DFT results

MACE-MPA-0 (machine-learned potential) run on YNi2In (P6_3/mmc), neutral Y_In, relative to the pure elements, supercell of 32 atoms finished: energy of formation = 0.28 eV
PBEsol run on Ta2W3Mo2 (C2/m), neutral V_Ta, relative to the pure elements, supercell of 28 atoms finished: energy of formation = 3.89 eV
HSE06 run on HfTiCu2Ge4 (P4mm), neutral V_Hf, relative to the pure elements, supercell of 32 atoms (remark: doubtful: it includes the strain energy of another functional's geometry) finished: energy of formation = 3.77 eV
LDA run on Ge3Si5C6 (Cm), neutral V_Ge (next to 3 C), relative to the pure elements, supercell of 42 atoms (remark: doubtful: it includes the strain energy of another functional's geometry) finished: energy of formation = 2.66 eV
HSE06 run on TiPtNi3Al5 (P1), neutral V_Ni (next to 8 Al and 4 Ni), relative to the pure elements, supercell of 30 atoms (remark: doubtful: it includes the strain energy of another functional's geometry) finished: energy of formation = 1.39 eV
PBEsol run on UFe8Al4 (C2/m), neutral U-on-Fe antisite (site 1 of 2), 26 atoms per supercell, pure elements as reference (remark: doubtful) finished: energy of formation = 0.65 eV
r²SCAN+SOC run on HfTi3Ni3Si5 (Pm), neutral Si_Ti (next to 3 Ni, 7 Si and 2 Ti), relative to the pure elements, supercell of 24 atoms (remark: doubtful: it includes the strain energy of another functional's geometry) finished: energy of formation = -0.08 eV
r2SCAN run on Ta2VW3 (P4/mmm), neutral O_i, relative to the pure elements, supercell of 24 atoms (remark: doubtful) finished: energy of formation = -0.76 eV
r2SCAN run on MgRhGa (P31m), neutral Rh vacancy (next to 6 Ga and 3 Mg), 27-atom cell, from the pure elements finished: energy of formation = 1.55 eV
PBEsol run on InGa3AlN5 (Imm2), neutral V_In, relative to the pure elements, supercell of 50 atoms (remark: doubtful: the run may have ended in a false, metastable or unconverged electronic or spin state) finished: energy of formation = 5.85 eV
r2SCAN run on Ge11Si (R3), neutral V_Ge (site 4 of 7), 48-atom host supercell, Si-rich regime finished: energy of formation = 2.84 eV
OFR2 run on TaIr7 (Fm-3m), neutral H_i, 32-atom host supercell, Ir-rich regime (remark: doubtful: it includes the strain energy of another functional's geometry) finished: energy of formation = 0.79 eV
PBEsol run on Ag15InSn4 (P4/mmm), neutral Sn_Ag (site 4 of 6), relative to the pure elements, supercell of 40 atoms (remark: doubtful) finished: energy of formation = 0.59 eV
r2SCAN run on Ba2ScPd4Sb3 (P-4m2), neutral V_Pd (site 2 of 3), relative to the pure elements, supercell of 30 atoms finished: energy of formation = 0.98 eV
LDA run on WTiMo2S8 (Imm2), neutral Mo vacancy, 24-atom cell, from the pure elements (remark: doubtful: it includes the strain energy of another functional's geometry) finished: energy of formation = 6.45 eV
rev-vdW-DF2 run on V6Ge2P (P31m), neutral vanadium on the germanium site, relative to the pure elements, supercell of 27 atoms (remark: doubtful: it includes the strain energy of another functional's geometry) finished: energy of formation = 1.06 eV
r2SCAN run on CdHg3Zn4S8 (P3m1), neutral V_Hg (site 1 of 3), relative to the pure elements, supercell of 48 atoms finished: energy of formation = 2.28 eV
PBEsol run on PtPdSi (Cm), neutral Pt vacancy (4-fold site), 27-atom cell, from the pure elements finished: energy of formation = 1.29 eV
r2SCAN run on Ga3BAs4 (P1), neutral As_Ga (site 2 of 3), relative to the pure elements, supercell of 32 atoms finished: energy of formation = 2.60 eV
TM run on MoSiC2 (R3m), neutral V_Mo (site 1 of 2), relative to the pure elements, supercell of 32 atoms (remark: doubtful: it includes the strain energy of another functional's geometry) finished: energy of formation = 3.13 eV
HSE06 run on BaPt2Ga2 (I4/mmm), neutral Pt_Ga, relative to the pure elements, supercell of 25 atoms (remark: doubtful: it includes the strain energy of another functional's geometry) finished: energy of formation = 0.84 eV
r²SCAN+rVV10 run on MoI3 (Pmmn), neutral Mo_i, 32-atom host supercell, Mo-rich regime finished: energy of formation = 2.54 eV
r²SCAN+rVV10 run on In3Ga2N5 (R3m), neutral N_i, relative to the pure elements, supercell of 30 atoms (remark: doubtful: it includes the strain energy of another functional's geometry) finished: energy of formation = 2.93 eV
r2SCAN run on ScCu2Zn10 (P-1), neutral B interstitial, 26-atom cell, from the pure elements finished: energy of formation = 1.57 eV